| compound | case | method | remark | result |
|---|---|---|---|---|
| amorphous SiO2 film surface with an areal OH density of 4.1/nm² | reaction O-H* + Ru(cymene)(chd) → O-Ru(cymene)(chd·H)* (Ru(cymene)(chd) = (1,3-cyclohexadiene)(p-cymene)ruthenium) at a full inhibitor layer of (dimethylamino)trimethylsilane (bound by SiMe3(NMe2) + H* → SiC3H9* + C2H7N; 2.8 per nm²), less one molecule per cell,, 1.45 nm² cell | r2SCAN+rVV10 | an unconfirmed saddle; one patch of a glass that a learned potential made; the slab has a lower form | d(H–C) of the reacting pair at the TS 1.11 Å; d(Ru–O) of the reacting pair at the TS 3.17 Å; d(O–H) of the reacting pair at the TS 2.10 Å; d(Ru–C) of the reacting pair at the TS 2.75 Å |
| polar Pca2₁ ZrO2 containing Ba on 3.12% of cation sites together with compensating O-site vacancies on 1.56% of O sites | (111) film at +1% biaxial strain, one quasi-random Zr31BaO63 cell, single domain, axis 1 the long one and 3 along the polarization as counted from fluorite | r2SCAN | not checked against measurements | effective thin-film piezoelectric coefficient d33,f (substrate-clamped, along the surface normal) -2.61 pm/V |